Computed values

compound	case	method	remark	result
rutile TiO2 with 1 Sc for Ti and 1 P for Ti in 16 formula units	lowest arrangement found, stress-free, space group Fmm2	r²SCAN+rVV10	not checked against measurements	avg. bond distance for Ti 1.949 angstrom; shortest bond distance involving titanium 1.852 angstrom; ECN of Ti 5.9; maximum Ti displacement from the ideal position 0.06 angstrom; avg. bond distance for P 1.736 angstrom; shortest bond distance involving phosphorus 1.719 angstrom
monoclinic HfO2 (P21/c) alloyed with Ti at 12.5% of the metal sites	-2% biaxial strain relative to the polar phase's (111) plane, lowest-energy orientation for this phase, one Hf28Ti4O64 SQS cell	r²SCAN+rVV10	the monoclinic phase is strongly distorted	mean bond length of titanium atoms 1.972 angstrom